DFT results

Compound, Symmetry, Theory, Result
SnMg3Na2As4, Cm, r²SCAN+rVV10, ⟨q_Bader⟩(Na) 0.85 e; ⟨q_Bader⟩(Mg) 1.59 e; ⟨q_Bader⟩(Sn) 0.70 e; ⟨q_Bader⟩(As) -1.79 e
PrBa2SbO6, R-3, DFT (r2SCAN), ⟨q_Bader⟩(Ba) 1.58 e; ⟨q_Bader⟩(Pr) 2.18 e; ⟨q_Bader⟩(Sb) 3.04 e; ⟨q_Bader⟩(O) -1.40 e